Computed values

When Ni(CH2CHCH2)2* → Ni(CH2CHCH2)* + CH2CHCH2* on Al-terminated Ni2Al3(10-11) is calculated with harmonic transition-state theory on rev-vdW-DF2 (remark: this method missed its lab check on barriers), the decadic logarithm of the forward rate coefficient in s⁻¹ at 200 °C is 10.1, the decadic logarithm of the forward rate coefficient in s⁻¹ at 300 °C is 10.5, the decadic logarithm of the forward rate coefficient in s⁻¹ at 400 °C is 10.8, the log10 of the reverse rate coefficient in s⁻¹ per surface site at 300 °C, for unit coverages of the reacting species is 3.2 and the log₁₀ of the surface reaction probability per collision from the gas phase at 300 °C is 0.0.

We ran HSE06 ΔSCF on r2SCAN geometries on a W dopant on a Hf site complexed with a Zr dopant on a Hf site in monoclinic HfO2 (charge +2, atom: O with 1 W at 1.87 Å, 1 Hf at 2.20 Å and 1 Zr at 2.28 Å, 1.9 Å from the defect) (remark: such values missed their lab check) and found that its oxygen 1s core-electron binding energy minus its value at the same site in the defect-free lattice is 1.42 eV and its O 1s core-level binding energy shift relative to the average over O sites in the perfect crystal is 1.16 eV.

When an H atom (neighbours In at 1.87 Å (which has 3 O), In at 2.28 Å (5 O), In at 2.43 Å (5 O); nearest O at 2.59 and 2.70 Å) at an O vacancy holding two H (charge 0; as two H on metals; the missing O was bonded to 4 In; nearest metals In at 1.7 Å, In at 2.4 Å, In at 2.4 Å, In at 2.8 Å and Zn at 3.7 Å) in non-crystalline In-Zn oxide of metal composition In:Zn = 2:1 is calculated with r²SCAN (remark: such values missed their lab check, which had only other elements; a learned potential made the glass; includes a lasting rearrangement of the glass), the ²H C_Q is 0.039 MHz and the asymmetry parameter η of the electric field gradient tensor is 0.16.

When an Al dopant on a Zr site complexed with a Ga dopant on a Zr site in baddeleyite (ZrO2) (charge -1, spin 1/2, about C1 symmetry, nucleus: Zr with 7 O at 2.05 to 2.35 Å, 4.89 Å from the atom with the most spin) is calculated with DD-PBE0 on HSE06 geometries (remark: this charge is never the stable one; the isotropic part lacks core polarization), the Zr-91 spin-dipolar hyperfine constant A_dip (A∥ = A_iso + 2A_dip) is -0.41 MHz.

When B on C's site next to Sc on Si's site in 4H-SiC (P63mc) (4H polytype, charge -1, spin 1/2, on the hexagonal site of C and the quasi-cubic site of Si, about Cs symmetry, nucleus: Sc with 3 C at 2.11 to 2.15 Å and 1 B at 2.15 Å, part of the defect, 2.15 Å from the atom with the most spin) is calculated with r2SCAN on HSE06 geometries (remark: transition-metal guests' couplings missed their lab check; the orbital term is left out, and may be large), the isotropic ⁴⁵Sc hyperfine coupling constant A_iso is 265 MHz and the axial ⁴⁵Sc HFC parameter b (A_∥ = A_iso + 2b) is 33.0 MHz.

We ran r2SCAN+rVV10 on a top Sc atom (originally bonded to 6 F) carrying 2 Me2amd (the surface has 2 F fewer; Me2amd = N,N'-dimethylacetamidinate) on ScF3(100) at its sixfold site (1.62 nm² cell) (remark: a state may be metastable) and found that its Bader charge of the Sc atom is 2.20 e, its total ligand charge from Bader analysis is -1.19 e, its outward atomic displacement of Sc is -0.21 Å, its shortest Sc–surface bond length is 2.01 Å and its number of bonds still linking the Sc atom to the surface is 4.

When an Y dopant on an Al site complexed with an Al vacancy in AlN (charge -1, spin 1, about Cs symmetry, nucleus: Al with 4 N at 1.87 to 1.89 Å, 1.88 Å from the atom with the most spin, mean of 2 alike) is calculated with r2SCAN on HSE06 geometries (remark: the isotropic part lacks core polarization), the isotropic hyperfine parameter a for ²⁷Al is -11.5 MHz and the ²⁷Al dipolar hyperfine coupling b (A_∥ = a_iso + 2b) is 0.68 MHz.

When Al on Si's site next to Hf on Si's site in α-quartz SiO2 (P3221) (charge 0, spin 1/2, about C1 symmetry, nucleus: Si with 4 O at 1.60 to 1.62 Å, 3.48 Å from the atom with the most spin) is calculated with PBEsol on HSE06 geometries (remark: HSE06, which gave the structure, may spread the hole too far; the isotropic part lacks core polarization), the ²⁹Si Fermi contact term is 14.2 MHz and the anisotropic ²⁹Si hyperfine constant b (A∥ = a + 2b) is -0.78 MHz.